{"formula": "niobium", "case": "substitutional tungsten (WNb)", "xc": "PBEsol", "remark": "a doubtful electronic state; this method missed its lab check", "one third of the trace of the isotropic elastic dipole tensor, Tr(P)/3 (positive if the defect expands the lattice) [eV]": -2.6}
{"formula": "gallium antimonide", "case": "sodium interstitial (Na_i), ground-state configuration along the migration path", "xc": "HSE06", "remark": "not checked against measurements", "diagonal component of the isotropic elastic dipole tensor, P_11 = P_22 = P_33 (charge state +1, E_F at VBM, positive for lattice expansion) [eV]": 5.9}
{"formula": "zinc selenide", "case": "zinc-site germanium (GeZn), minimum-energy configuration at every charge state", "xc": "r2SCAN", "remark": "not checked against measurements", "diagonal component of the isotropic elastic dipole tensor, P_11 = P_22 = P_33 (charge state +1, E_F at VBM, positive for lattice expansion) [eV]": 5.1}
{"formula": "zinc telluride", "case": "zinc-site germanium (GeZn), minimum-energy configuration at every charge state", "xc": "r2SCAN", "remark": "not checked against measurements", "diagonal component of the isotropic elastic dipole tensor, P_11 = P_22 = P_33 (charge state +1, E_F at VBM, positive for lattice expansion) [eV]": 4.7}
{"formula": "zinc-blende InP", "sg": "F-43m", "case": "Os on In's site, in its lowest form at each charge", "xc": "r2SCAN", "diagonal component of the isotropic elastic dipole tensor, P_11 = P_22 = P_33 (charge state +1, E_F at VBM, positive for lattice expansion) [eV]": -6.3}
{"formula": "aluminum arsenide", "case": "zinc interstitial (Zn_i), ground-state configuration along the migration path", "xc": "PBEsol", "remark": "a rival form or path lies close; not checked against measurements", "isotropic elastic dipole in charge state 0 (positive for lattice expansion) [eV]": 5.1}
{"formula": "zinc-blende GaAs", "sg": "F-43m", "case": "interstitial Ag, in its lowest form at each charge", "xc": "HSE06", "diagonal component of the isotropic elastic dipole tensor, P_11 = P_22 = P_33 (charge state +1, E_F at VBM, positive for lattice expansion) [eV]": 8.0}
{"formula": "cubic zinc sulphide", "case": "magnesium interstitial (Mg_i), ground-state configuration along the migration path", "xc": "r2SCAN", "remark": "a rival form or path lies close; not checked against measurements", "diagonal component of the isotropic elastic dipole tensor, P_11 = P_22 = P_33 (charge state +2, E_F at VBM, positive for lattice expansion) [eV]": 13.0}
{"formula": "gallium phosphide", "case": "gallium-site ruthenium (RuGa), minimum-energy configuration at every charge state", "xc": "r2SCAN", "remark": "not checked against measurements", "diagonal component of the isotropic elastic dipole tensor, P_11 = P_22 = P_33 (charge state +1, E_F at VBM, positive for lattice expansion) [eV]": -1.7}
{"formula": "fluorite calcium fluoride", "case": "gallium interstitial (Ga_i), ground-state configuration along the migration path", "xc": "r2SCAN", "remark": "a rival form or path lies close; not checked against measurements", "diagonal component of the isotropic elastic dipole tensor, P_11 = P_22 = P_33 (charge state +1, E_F at VBM, positive for lattice expansion) [eV]": 11.5}
{"formula": "face-centered cubic cobalt", "case": "substitutional antimony (SbCo)", "xc": "PBEsol", "remark": "the same calculation in RPBE missed its lab check", "one third of the trace of the isotropic elastic dipole tensor, Tr(P)/3 (positive if the defect expands the lattice) [eV]": 11.5}